{"compound": "tetragonal Cs2Rb2Cl3Br", "space_group": "P4mm, #99", "system": "biaxial ε∥ = +0.8%, (100) plane", "method": "B3LYP", "calculated smallest direct gap [eV]": 6.120}
{"compound": "In3GaN4", "space_group": "Cm", "system": "+1.2% biaxial strain in the (001) plane", "method": "r²SCAN", "calculated smallest direct gap [eV]": 0.170}
{"compound": "rutile (TiO2)", "system": "biaxial ε∥ = +2.4%, (001) plane", "method": "HSE03", "calculated smallest direct gap [eV]": 3.119, "lab value": "unstrained TiO2 (rutile, P42/mnm): smallest direct gap 3.2 eV"}
{"compound": "InB3P2Sb2", "space_group": "R3m", "method": "GGA-PBEsol", "remark": "doubtful: the gap is so narrow that the bands may be crossed or inverted", "calculated smallest direct gap [eV]": 0.035}